First-principles data

When an O atom (bonded to 1 In and 3 Zn; 3.41 Å from the defect) at interstitial H (charge +1; as a hydroxyl; nearest metals Zn at 2.3 Å, In at 2.6 Å, In at 2.8 Å, In at 2.9 Å and Zn at 3.2 Å) in amorphous InZnO_x (In/Zn = 1/2) is calculated with r2SCAN (remark: such values missed their lab check; a learned potential made the glass), the quadrupole coupling C_Q of ¹⁷O is -4.35 MHz and the field-gradient asymmetry η is 0.63.
When an O atom (bonded to 1 In and 3 Zn; 3.28 Å from the defect) at an O vacancy (charge 0; the missing O was bonded to 3 In; nearest metals In at 1.4 Å, In at 2.1 Å, In at 2.4 Å, In at 3.3 Å and In at 3.3 Å) in amorphous In-Zn oxide (In:Zn = 2:1) is calculated with HSE06 on r2SCAN geometries (remark: such values missed their lab check; a learned potential made the glass), the quadrupole coupling C_Q of ¹⁷O is 2.10 MHz.
When an O atom (bonded to 4 Ga; 2.81 Å from the defect) at interstitial H (charge -1; as a hydroxyl; nearest metals Ga at 2.4 Å, Ga at 2.4 Å, In at 2.5 Å, In at 2.6 Å and Ga at 3.0 Å) in amorphous InGaO_x (In/Ga = 1/5) is calculated with r2SCAN (remark: such values missed their lab check; a learned potential made the glass; metals trap two of the electrons, and in HSE06 such forms are almost never as stable as charge +1), the quadrupole coupling C_Q of ¹⁷O is -3.25 MHz and the field-gradient asymmetry η is 0.15.
We ran HSE06 on r2SCAN geometries on an O atom (bonded to 2 In and 1 Ga; 3.38 Å from the defect) at an O vacancy holding one H (charge +1; as H on metal; the missing O was bonded to 1 In, 1 Ga and 1 Zn; nearest metals Zn at 1.8 Å, Ga at 2.2 Å, In at 2.2 Å, Ga at 3.2 Å and Zn at 3.7 Å) in low-density a-InGaZnO$_4$ (ρ = 4.75 g/cm³) (remark: such values missed their lab check; a learned potential made the glass) and found that its quadrupole coupling C_Q of ¹⁷O is 4.60 MHz.
We ran HSE06 on r2SCAN geometries on an O atom (bonded to 3 Ga; to 4 Ga without the defect; 2.44 Å from the defect) at an O vacancy (charge +2; the missing O was bonded to 3 Ga; nearest metals Ga at 2.1 Å, Ga at 2.1 Å, Ga at 2.3 Å, Ga at 2.7 Å and Ga at 3.1 Å) in amorphous Ga$_2$O$_3$ (remark: such values missed their lab check; a learned potential made the glass) and found that its quadrupole coupling C_Q of ¹⁷O is 4.16 MHz.
We ran HSE06 on r2SCAN geometries on an O atom (bonded to 1 In, 1 Ga and 1 Zn; 2.93 Å from the defect) at interstitial H (charge -1; as H on metal; nearest metals In at 1.9 Å, In at 1.9 Å, In at 2.9 Å, Zn at 3.3 Å and Ga at 3.4 Å) in non-crystalline In–Ga–Zn oxide with [In]:[Ga]:[Zn] = 2:1:1 (remark: such values missed their lab check; a learned potential made the glass; usually not the lowest form at this charge) and found that its quadrupole coupling C_Q of ¹⁷O is 5.09 MHz.
We ran HSE06 on r2SCAN geometries on an O atom (bonded to 2 In and 1 Zn at 1.90 to 2.12 Å) in non-crystalline In–Ga–Zn oxide with [In]:[Ga]:[Zn] = 10:1:1 (defect-free quenched configuration #1) (remark: such values missed their lab check; a learned potential made the glass) and found that its quadrupole coupling C_Q of ¹⁷O is -4.26 MHz.
When an O atom (bonded to 3 In and 1 Zn; 3.17 Å from the defect) at an O vacancy (charge 0; the missing O was bonded to 3 In; nearest metals In at 1.8 Å, In at 1.8 Å, In at 2.1 Å, Ga at 3.6 Å and Zn at 3.7 Å) in non-crystalline In–Ga–Zn oxide with [In]:[Ga]:[Zn] = 3:1:2 is calculated with LAK on r2SCAN geometries (remark: such values missed their lab check; a learned potential made the glass), the quadrupole coupling C_Q of ¹⁷O is 1.69 MHz.
We ran LAK on r2SCAN geometries on an O atom (bonded to 2 In and 1 Zn; 2.99 Å from the defect) at interstitial H (charge -1; as H on metal; nearest metals In at 1.8 Å, In at 2.0 Å, In at 2.9 Å, Zn at 3.0 Å and Zn at 3.0 Å) in non-crystalline In–Ga–Zn oxide with [In]:[Ga]:[Zn] = 1:1:2 (remark: such values missed their lab check; a learned potential made the glass; usually not the lowest form at this charge; includes a lasting rearrangement of the glass) and found that its quadrupole coupling C_Q of ¹⁷O is 5.04 MHz.
We ran r2SCAN on an O atom (of a hydroxyl; neighbours In at 2.13 Å (which has 6 O), In at 2.42 Å (5 O), In at 2.50 Å (6 O), In at 2.62 Å (5 O); H at 1.014 Å; 1.01 Å from the defect) at interstitial H (charge -1; as a hydroxyl; nearest metals In at 2.5 Å, In at 2.6 Å, In at 2.6 Å, In at 2.7 Å and In at 3.0 Å) in amorphous InZnO_x (In/Zn = 5/1) (remark: such values missed their lab check; a learned potential made the glass; it may ionize in a larger cell; metals trap two of the electrons, and in HSE06 such forms are almost never as stable as charge +1; includes a lasting rearrangement of the glass) and found that its quadrupole coupling C_Q of ¹⁷O is -3.96 MHz and its field-gradient asymmetry η is 0.15.
We ran LAK on r2SCAN geometries on an O atom (bonded to 4 In; 3.08 Å from the defect) at an O vacancy holding one H (charge +1; as H on metal; the missing O was bonded to 2 In and 1 Ga; nearest metals In at 1.9 Å, In at 2.1 Å, Ga at 2.6 Å, Ga at 3.1 Å and Ga at 3.3 Å) in amorphous In-Ga oxide (In:Ga = 2:1) (remark: such values missed their lab check; a learned potential made the glass) and found that its quadrupole coupling C_Q of ¹⁷O is 1.51 MHz.
When an O atom (bonded to 1 In, 1 Ga and 1 Zn at 1.80 to 2.13 Å) in non-crystalline In–Ga–Zn oxide with [In]:[Ga]:[Zn] = 2:2:1 (defect-free quenched configuration #6) is calculated with HSE06 on r2SCAN geometries (remark: such values missed their lab check; a learned potential made the glass), the quadrupole coupling C_Q of ¹⁷O is 5.30 MHz.
We ran r2SCAN on an O atom (bonded to 1 In, 2 Ga and 1 Zn; 2.98 Å from the defect) at an O vacancy (charge 0; the missing O was bonded to 2 In and 1 Ga; nearest metals Ga at 1.6 Å, In at 1.8 Å, In at 1.9 Å, In at 3.1 Å and Ga at 3.3 Å) in non-crystalline In–Ga–Zn oxide with [In]:[Ga]:[Zn] = 4:2:3 (remark: such values missed their lab check; a learned potential made the glass) and found that its quadrupole coupling C_Q of ¹⁷O is -3.45 MHz and its field-gradient asymmetry η is 0.86.
When an O atom (neighbours Ga at 1.86 Å (which has 4 O), Zn at 1.98 Å (4 O), In at 2.19 Å (6 O), In at 2.21 Å (5 O); 3.99 Å from the defect) at an O vacancy (charge 0; the missing O was bonded to 3 In and 1 Zn; nearest metals In at 1.7 Å, In at 1.9 Å, Zn at 2.2 Å, In at 2.7 Å and In at 3.5 Å) in non-crystalline In–Ga–Zn oxide with [In]:[Ga]:[Zn] = 5:1:3 is calculated with HSE06 on r2SCAN geometries (remark: such values missed their lab check; a learned potential made the glass), the quadrupole coupling C_Q of ¹⁷O is -3.23 MHz and the field-gradient asymmetry η is 0.34.
When an O atom (bonded to 2 In, 1 Ga and 1 Zn; to 1 In, 1 Ga and 1 Zn without the defect; 2.54 Å from the defect) at an O vacancy (charge 0; the missing O was bonded to 1 In, 2 Ga and 1 Zn; nearest metals Ga at 1.6 Å, In at 1.6 Å, Zn at 1.9 Å, Ga at 3.2 Å and Ga at 3.2 Å) in non-crystalline In–Ga–Zn oxide with [In]:[Ga]:[Zn] = 1:2:1 is calculated with LAK on r2SCAN geometries (remark: such values missed their lab check; a learned potential made the glass; includes a lasting rearrangement of the glass), the quadrupole coupling C_Q of ¹⁷O is 2.58 MHz.
When an O atom (bonded to 2 In and 2 Ga; 3.81 Å from the defect) at an O vacancy holding one H (charge -1; as H on metal; the missing O was bonded to 2 In and 1 Ga; nearest metals Ga at 1.8 Å, In at 2.2 Å, In at 2.2 Å, Ga at 3.4 Å and In at 3.5 Å) in non-crystalline In–Ga–Zn oxide with [In]:[Ga]:[Zn] = 2:3:1 is calculated with HSE06 on r2SCAN geometries (remark: such values missed their lab check; a learned potential made the glass; it may ionize in a larger cell; metals trap two of the electrons, and in HSE06 such forms are almost never as stable as charge +1; includes a lasting rearrangement of the glass; the sign means little, as η is near 1), the quadrupole coupling C_Q of ¹⁷O is 2.36 MHz.
When an O atom (bonded to 3 In and 1 Ga; 3.17 Å from the defect) at an O vacancy holding one H (charge +1; as H on metal; the missing O was bonded to 2 In and 1 Zn; nearest metals In at 1.8 Å, Zn at 1.9 Å, In at 2.1 Å, In at 3.3 Å and Zn at 3.4 Å) in non-crystalline In–Ga–Zn oxide with [In]:[Ga]:[Zn] = 3:1:1 is calculated with HSE06 on r2SCAN geometries (remark: such values missed their lab check; a learned potential made the glass; includes a lasting rearrangement of the glass; the sign means little, as η is near 1), the quadrupole coupling C_Q of ¹⁷O is 0.92 MHz.
We ran HSE06 on r2SCAN geometries on an O atom (neighbours Ga at 1.87 Å (which has 3 O), In at 2.06 Å (6 O), In at 2.11 Å (6 O); 3.18 Å from the defect) at an O vacancy holding one H (charge -1; as H on metal; the missing O was bonded to 3 In and 1 Ga; nearest metals Ga at 1.6 Å, In at 1.7 Å, In at 2.3 Å, In at 2.5 Å and Ga at 3.7 Å) in non-crystalline In–Ga–Zn oxide with [In]:[Ga]:[Zn] = 3:2:1 (remark: such values missed their lab check; a learned potential made the glass; it may ionize in a larger cell; metals trap two of the electrons, and in HSE06 such forms are almost never as stable as charge +1) and found that its quadrupole coupling C_Q of ¹⁷O is 4.91 MHz and its field-gradient asymmetry η is 0.25.
We ran HSE06 on r2SCAN geometries on an O atom (bonded to 2 In and 2 Ga at 1.92 to 2.32 Å) in amorphous InGaO_x (In/Ga = 1/1) (defect-free quenched configuration #1) (remark: such values missed their lab check; a learned potential made the glass) and found that its quadrupole coupling C_Q of ¹⁷O is 3.60 MHz.
When an O atom (bonded to 4 In at 2.15 to 2.24 Å) in amorphous InGaO_x (In/Ga = 3/1) (defect-free quenched configuration #4) is calculated with LAK on r2SCAN geometries (remark: such values missed their lab check; a learned potential made the glass), the quadrupole coupling C_Q of ¹⁷O is 1.87 MHz.
When an O atom (bonded to 2 In and 2 Zn at 1.94 to 2.18 Å) (the lower in coupling of 2 such) in amorphous In-Zn oxide (In:Zn = 1:1) (defect-free, quenched sample 2) is calculated with HSE06 on r2SCAN geometries (remark: such values missed their lab check; a learned potential made the glass), the quadrupole coupling C_Q of ¹⁷O is -4.31 MHz.
We ran r2SCAN on an O atom (bonded to 1 In and 2 Ga; to 2 In and 2 Ga without the defect; 3.04 Å from the defect) at an O vacancy (charge 0; the missing O was bonded to 1 In, 1 Ga and 2 Zn; nearest metals Zn at 1.6 Å, Ga at 1.8 Å, Zn at 1.8 Å, In at 2.9 Å and Zn at 3.4 Å) in amorphous In-Ga-Zn oxide (In:Ga:Zn = 2:1:2) (remark: such values missed their lab check; a learned potential made the glass) and found that its quadrupole coupling C_Q of ¹⁷O is 4.55 MHz and its field-gradient asymmetry η is 0.34.
When an O atom (bonded to 1 Ga and 2 Zn; 3.71 Å from the defect) at interstitial H (charge +1; as a hydroxyl; nearest metals Ga at 2.5 Å, In at 2.6 Å, Zn at 2.7 Å, Ga at 2.9 Å and Ga at 3.3 Å) in non-crystalline In–Ga–Zn oxide with [In]:[Ga]:[Zn] = 1:3:2 is calculated with HSE06 on r2SCAN geometries (remark: such values missed their lab check; a learned potential made the glass), the quadrupole coupling C_Q of ¹⁷O is 5.26 MHz.
When an O atom (bonded to 1 In and 3 Zn; 3.35 Å from the defect) at an O vacancy (charge +2; the missing O was bonded to 1 In, 1 Ga and 2 Zn; nearest metals Zn at 1.7 Å, Zn at 2.1 Å, Ga at 2.3 Å, In at 2.7 Å and Zn at 3.1 Å) in amorphous In-Ga-Zn oxide (In:Ga:Zn = 1:1:4) is calculated with r2SCAN (remark: such values missed their lab check; a learned potential made the glass), the quadrupole coupling C_Q of ¹⁷O is -2.21 MHz and the field-gradient asymmetry η is 0.73.